Calculated properties

When a Si dangling bond (Si₂Ge back-bonds) near the interface of SiO2 with Si0.75Ge0.25(110) strained to the Si lattice (0.8 Å into the Si0.75Ge0.25 from interface 2, total charge 0, reaction: Si-H → bare Si + H in a nearby bond) is calculated with HSE06 (remark: one path at one site in one model; more than one step, with one saddle converged; this method missed its lab check), the forward reaction barrier is 2.71 eV. We ran HSE06 on V_O near the SiO2/4H-SiC(11-20) interface (0.0 Å into the amorphous SiO2 from interface 1, total charge +1, reaction: Si-H-Si → Si-Si + H on a nearby anion) (remark: one path at one site in one model; not checked against measurements) and found that its forward reaction barrier is 1.76 eV, its energy of the transition state relative to the final state is 1.83 eV and its reaction energy (negative = exothermic) is -0.07 eV. We ran r2SCAN on a regular Ge-O bond near the interface of GeO2 on Ge(001) (1.4 Å into the amorphous GeO2 from interface 1, total charge 0, reaction: Ge-O + H2 → Ge-H + H-O) (remark: one path at one site in one model; may include a change elsewhere in the stack; not checked against measurements) and found that its forward reaction barrier is 1.52 eV, its energy of the transition state relative to the final state is 1.71 eV and its reaction energy (negative = exothermic) is -0.18 eV. When a gallium dangling bond back-bonded to three arsenic atoms near the interface of Al2O3 with the (110) surface of In0.5Ga0.5As (1.2 Å into the In0.5Ga0.5As from interface 1, the upper (110) face of In0.5Ga0.5As against Al2O3, total charge 0, reaction: Ga• + H2O → Ga-OH + H) is calculated with RPBE (remark: one path at one site in one model; the released atom ends up bonded, not free; a carrier stays in the bands, so the reacting atoms have another charge; not checked against measurements), the forward reaction barrier is 0.29 eV, the energy of the transition state relative to the final state is 0.91 eV and the reaction energy (negative = exothermic) is -0.62 eV. We ran r2SCAN on a regular O atom near the interface of SiO2 on Si0.5Ge0.5(001) strained to Si (0.5 Å into the amorphous SiO2 from interface 1, total charge +1, reaction: H in a bond of the channel → H on the interface's O) (remark: one path at one site in one model; the reactants have a lower arrangement; not checked against measurements) and found that its forward reaction barrier is 1.47 eV and its reaction energy (negative = exothermic) is 0.22 eV. When a regular Si-O bond near the interface of SiO2 on the polar faces of GaN (1.4 Å into the amorphous SiO2 from interface 2, the N face, (000-1), of GaN against SiO2, total charge 0, reaction: Si-O + H2 → Si-H + H-O) is calculated with r2SCAN+rVV10 (remark: one path at one site in one model; the bonds that change differ from those named; may include a change elsewhere in the stack; not checked against measurements), the forward reaction barrier is 2.99 eV, the energy of the transition state relative to the final state is 1.25 eV and the reaction energy (negative = exothermic) is 1.74 eV. When a Si dangling bond (backed by three O) near the interface of SiO2 on Si(001) (model 2) (2.6 Å into the amorphous SiO2 from interface 1, total charge 0, reaction: Si-Cl + H2O → Si-OH + HCl) is calculated with r2SCAN+rVV10 (remark: one path at one site in one model; not checked against measurements), the forward reaction barrier is 1.14 eV, the energy of the transition state relative to the final state is 1.55 eV and the reaction energy (negative = exothermic) is -0.41 eV.